diffusion of the pair of substitutional O and a vacancy on N sites along the (10-12) twin boundary in WC-type TaN | PBEsol (remark: not checked against measurements; not relaxed in its magnetic state) | migration barrier (along [1-210]): 3.47 eV | migration barrier in the easiest direction minus the bulk's: -0.19 eV | migration barrier in the easiest direction minus the bulk's, plus the segregation energy: -3.07 eV
diffusion of the Si self-interstitial in bulk Pnma NiSi | PBEsol (remark: the same calculation in r2SCAN missed its lab check; the defect's lowest form includes an antisite, and might come apart) | migration barrier: 1.13 eV
aluminium arsenide, V_Al-mediated La_Al diffusion, path: the lowest for long-range travel, charge -3 | DD-r²SCAN (remark: not checked against measurements) | migration barrier: 2.55 eV | migration volume (positive if pressure raises the barrier): -5.6 Å³ | slope of the migration barrier with tensile biaxial strain in the (001) plane (minimum over orientations): -28 meV/% | slope of the migration barrier with tensile biaxial strain in the (001) plane (maximum over orientations): 110 meV/% | slope of the migration barrier with tensile strain under uniaxial stress along [110] (minimum over orientations): -47 meV/% | slope of the migration barrier with tensile strain under uniaxial stress along [110] (maximum over orientations): 118 meV/%
diffusion of the pair of substitutional Cl and a vacancy on Si sites in bulk C11b WSi2 | PBEsol (remark: not checked against measurements) | migration barrier: 1.37 eV
iridium(IV) oxide in P42/mnm, migration of the Mn interstitial | PBEsol on r²SCAN geometries (remark: not checked against measurements) | migration barrier (along [001]): 0.34 eV | migration barrier (in all three dimensions): 1.95 eV | solution energy at the highest saddle (against bulk Mn): 2.10 eV
diffusion of the interstitial F in bulk C54 TiSi2 | r2SCAN (remark: this method missed its lab check; some host atoms leave their sites in the lowest form) | migration barrier: 0.35 eV
NbN in P-6m2, Li migration by the vacancy mechanism, on Nb's site, paired with a vacancy of Nb | PBEsol on r²SCAN geometries (remark: not checked against measurements; activation energies built on it missed their lab check) | migration barrier (within the (001) plane): 2.21 eV | upper bound on the migration barrier (in all three dimensions): 3.89 eV | top of the highest hop in which the guest moves (above the lowest guest-vacancy pair): 0.43 eV
moly disilicide in I4/mmm, Co diffusion via vacancies, substituting for Si, as a complex with a vacant Si site | optB86b-vdW on r²SCAN geometries (remark: not checked against measurements; a lower resting form in this method isn't counted; an upper bound; activation energies built on it missed their lab check) | migration barrier (within the (001) plane): 0.47 eV | upper bound on the migration barrier (in all three dimensions): 2.00 eV
IrSi in Pnma, Ag migration by the vacancy mechanism, on Si's site, paired with a vacancy of Si, axes b < a < c | RPBE on r²SCAN geometries (remark: not checked against measurements; activation energies built on it missed their lab check) | migration barrier (along [010]): 1.06 eV | upper bound on the migration barrier (in all three dimensions): 1.94 eV | top of the highest hop in which the guest moves (above the lowest guest-vacancy pair): 0.24 eV
hafnium diboride in P6/mmm, migration of the Cr interstitial | PBEsol on r²SCAN geometries (remark: not checked against measurements) | migration barrier (within the (001) plane): 1.25 eV | migration barrier (in all three dimensions): 1.49 eV | energy of the true interstitial above the lowest form, where it takes a host atom's site: 0.67 eV | migration barrier as a true interstitial, never resting on a host atom's site: 0.58 eV
Nb in Im-3m, Na migration by the vacancy mechanism, on Nb's site, paired with a vacancy of Nb | RPBE on r²SCAN geometries (remark: not checked against measurements) | migration barrier (in all three dimensions): 0.71 eV | top of the highest hop in which the guest moves (above the lowest guest-vacancy pair): 0.10 eV | solute-vacancy binding energy (positive if they attract): 0.56 eV
molybdenum monophosphide in P-6m2, Sn diffusion via vacancies, substituting for Mo, as a complex with a vacant Mo site | r2SCAN (remark: not checked against measurements; a structure wasn't relaxed in its final electronic state; an upper bound; activation energies built on it missed their lab check) | migration barrier (within the (001) plane): 3.77 eV | upper bound on the migration barrier (in all three dimensions): 4.52 eV | top of the highest hop in which the guest moves (above the lowest guest-vacancy pair): 0.62 eV